DFT (r2SCAN) predicts that C2 Hf3 N2 Ta1 (P4/mmm) has a phonon contribution to the basal-plane electrical resistivity at 300 K of 27.13 μΩ·cm, a phonon-limited resistivity along the c axis at 300 K of 28.41 μΩ·cm, an electron-phonon coupling constant λ of 0.950 and a mean free path of electrons at 300 K of 4.054 nm.
DFT (r2SCAN) predicts that Ba1 Pd1 Si2 Sn1 (I4mm) (in the BaPdGeSi2 lattice) has a phonon contribution to the basal-plane electrical resistivity at 300 K of 14.88 μΩ·cm, a phonon-limited resistivity along the c axis at 300 K of 30.73 μΩ·cm, an electron-phonon coupling constant λ of 0.416 and a mean free path of electrons at 300 K of 9.400 nm.